With HSE06, we obtain for the palladium interstitial in cubic Y2O3 (remark: further charges may be stable) a trap level Et − Ev (4+/3+) of 0.72 eV, a trap depth Ec − Et (4+/3+) of 4.93 eV, a trap level Et − Ev (3+/2+) of 1.07 eV, a trap depth Ec − Et (3+/2+) of 4.58 eV, a trap level Et − Ev (2+/+) of 1.99 eV and a trap depth Ec − Et (2+/+) of 3.66 eV.
With HSE06, we obtain for a silicon-on-aluminum substitution in Sr3AlSb3 [Cmce] a trap level Et − Ev (+/0) of 0.95 eV and a trap depth Ec − Et (+/0) of 0.08 eV.
Calculations on a phosphorus-on-silicon substitution in benitoite-type BaSi4O9 (on the crystallographic 6k site with (x, y, z) = (0.45, 0.03, 0.25)) with DD-RSH-CAM yield a trap level Et − Ev (+/-) of 6.67 eV and a trap depth Ec − Et (+/-) of 1.83 eV.
Calculations on In on Cd's site in MgCd4S5 [R3m] (site 3a at 0 0 0.8) with DD-RSH-CAM yield a trap level Et − Ev (+/0) of 3.02 eV and a trap depth Ec − Et (+/0) of 0.04 eV.
Calculations on a fluorine-on-tellurium substitution in InSiTe3 [P-31m] with HSE06 (remark: further charges may be stable) yield a trap level Et − Ev (+/0) of 0.94 eV and a trap depth Ec − Et (+/0) of 0.02 eV.
With r2SCAN with HSE06 band edges, we obtain for the sulfur vacancy in LaCuOS [P4/nmm] (remark: further charges may be stable) a trap level Et − Ev (2+/0) of 0.68 eV, a trap depth Ec − Et (2+/0) of 2.21 eV, a trap level Et − Ev (0/2-) of 2.52 eV and a trap depth Ec − Et (0/2-) of 0.37 eV.
With HSE06, we obtain for the silicon vacancy in ordered Ge0.1875Si0.8125 [P1] (site 1a: 0.5 0.56 0.81) (remark: further charges may be stable) a trap level Et − Ev (+/0) of 0.31 eV, a trap depth Ec − Et (+/0) of 0.79 eV, a trap level Et − Ev (0/-) of 0.67 eV and a trap depth Ec − Et (0/-) of 0.43 eV.
Calculations on a hafnium-on-aluminum substitution in alpha-Al2O3 [R-3c] with HSE06 (remark: further charges may be stable) yield a trap level Et − Ev (+/0) of 6.80 eV, a trap depth Ec − Et (+/0) of 1.29 eV, a trap level Et − Ev (0/-) of 7.44 eV, a trap depth Ec − Et (0/-) of 0.65 eV, a trap level Et − Ev (-/3-) of 7.96 eV and a trap depth Ec − Et (-/3-) of 0.14 eV.